DFT results

## zinc(II) oxide [F$\bar{4}$3m], (1 1 0)-oriented surface, 4.9 Å film
RPBE results
remark: doubtful: it includes the strain energy of another functional's geometry
surface energy per unit area: 0.76 J m-2

## HfNbC$_{2}$ [P4/mmm], (1 1 0)-oriented surface, 9.1 Å film
PBE results
surface energy per unit area: 1.45 J m-2

## WSiC$_{2}$ [P3m1], (11$\bar{2}$0)-oriented surface, 7.7 Å film
PBEsol results
surface energy per unit area: 2.25 J m-2

## FeB-type hafnium monosilicide, (1 0 0)-oriented surface, 13.7 Å film
LDA results
remark: doubtful: it includes the strain energy of another functional's geometry
surface energy per unit area: 2.76 J m-2

## hcp iridium [P6$_{3}$/mmc], (10$\bar{1}$0)-oriented surface, 7.1 Å film
r2SCAN results
surface energy per unit area: 2.40 J m-2

## gamma-MoNi$_{3}$, (1 0 0)-oriented surface, 4.2 Å film
r2SCAN results
remark: doubtful: it includes the strain energy of another functional's geometry
surface energy per unit area: 2.39 J m-2

## lanthanum diantimonide [Cmce], (1 1 0)-oriented surface, 6.6 Å film
PBEsol results
surface energy per unit area: 0.78 J m-2

## ilmenite cadmium metastannate [R$\bar{3}$], (0001)-oriented surface, 10.0 Å film
vdW-DF-cx results
remark: doubtful: it includes the strain energy of another functional's geometry
surface energy per unit area: 0.92 J m-2

## HgMg4Te5 [I-4], (100) surface, 5.1 Å film
RPBE results
remark: doubtful: it includes the strain energy of another functional's geometry
surface energy per unit area: 0.43 J m-2

## MnCo [P-6m2], (11-20) surface, 4.9 Å film
PBEsol results
remark: doubtful
surface energy per unit area: 3.32 J m-2

## NiFe [P$\bar{6}$m2], (11$\bar{2}$0)-oriented surface, 6.2 Å film
PBEsol results
surface energy per unit area: 2.63 J m-2

## Fe$_{2}$CoNi [Pmma], (1 0 0)-oriented surface, 3.5 Å film
MEAM (force field) results
surface energy per unit area: 2.12 J m-2

## TiNbCN [R3m], (11$\bar{2}$0)-oriented surface, 4.6 Å film
PBE results
remark: doubtful: it includes the strain energy of another functional's geometry
surface energy per unit area: 3.03 J m-2

## monoclinic HfO2 [P21/c], (001) surface, 10.5 Å film
r2SCAN+D3(BJ) results
surface energy per unit area: 1.95 J m-2

## MnP-type palladium monosilicide, (0 1 0)-oriented surface, 5.2 Å film
PBEsol results
remark: doubtful: it includes the strain energy of another functional's geometry
surface energy per unit area: 1.57 J m-2

## fluorite-type platinum dialuminide, (1 1 1)-oriented surface, 13.6 Å film
PET-OMAD-S (machine-learned potential) results
surface energy per unit area: 1.20 J m-2

## beta-Ge3N4 [P63/m], (0001) surface, 6.2 Å film
revPBE+D3(BJ) results
remark: doubtful: it includes the strain energy of another functional's geometry
surface energy per unit area: 2.25 J m-2

## Pt$_{3}$Hg [Pm$\bar{3}$m], (1 1 1)-oriented surface, 9.2 Å film
r2SCAN results
surface energy per unit area: 1.12 J m-2

## LaNiBN [P4/nmm], (0 0 1)-oriented surface, 14.9 Å film
r2SCAN results
remark: doubtful: it includes the strain energy of another functional's geometry
surface energy per unit area: 0.97 J m-2

## thortveitite-type In2Ge2O7 [C2/m], (110) surface, 16.0 Å film
PBEsol results
remark: doubtful: it includes the strain energy of another functional's geometry
surface energy per unit area: 1.04 J m-2

## L12 ZrIr$_{3}$ [Pm$\bar{3}$m], (1 1 1)-oriented surface, 9.2 Å film
PBE results
surface energy per unit area: 2.37 J m-2

## TiMo$_{2}$ [P2$_{1}$/m], (0 1 0)-oriented surface, 4.4 Å film
EAM (force field) results
surface energy per unit area: 1.89 J m-2

## vanadium(IV) oxide(B), (1 0 0)-oriented surface, 17.2 Å film
MACE-MPA-0 (machine-learned potential) results
surface energy per unit area: 0.74 J m-2

## Mg2NiZnSn2 [R3m], (11-20) surface, 8.7 Å film
PET-OMat-S (machine-learned potential) results
surface energy per unit area: 0.79 J m-2

## hafnon (hafnium orthosilicate), (1 1 0)-oriented surface, 4.6 Å film
PBEsol results
remark: doubtful: it includes the strain energy of another functional's geometry
surface energy per unit area: 1.50 J m-2

## HfZrTi$_{4}$N$_{6}$ [C2/m], (1 0 0)-oriented surface, 13.8 Å film
r2SCAN results
remark: doubtful: it includes the strain energy of another functional's geometry
surface energy per unit area: 3.00 J m-2

## Pb$_{3}$SSe$_{2}$ [Immm], (0 1 0)-oriented surface, 6.0 Å film
r2SCAN+rVV10 results
remark: doubtful: it includes the strain energy of another functional's geometry
surface energy per unit area: 0.27 J m-2

## cubic zirconium mononitride, (0 0 1)-oriented surface, 11.4 Å film
MACE-MPA-0 (machine-learned potential) results
surface energy per unit area: 1.40 J m-2

## PtPdSi$_{2}$ [P2$_{1}$/m], (0 1 0)-oriented surface, 3.6 Å film
PET-OMAD-S (machine-learned potential) results
surface energy per unit area: 1.44 J m-2

## Mo2Ga5 [P4/mbm], (100) surface, 4.6 Å film
PET-MAD-S 1.6 (machine-learned potential) results
surface energy per unit area: 1.66 J m-2

## Ga$_{2}$AlAs$_{2}$Sb [Cm], (0 1 0)-oriented surface, 8.4 Å film
PET-OMat-S (machine-learned potential) results
surface energy per unit area: 0.54 J m-2

## PdNi$_{3}$Si$_{4}$ [P2$_{1}$/m], (0 1 0)-oriented surface, 8.5 Å film
r2SCAN results
remark: doubtful: it includes the strain energy of another functional's geometry
surface energy per unit area: 1.78 J m-2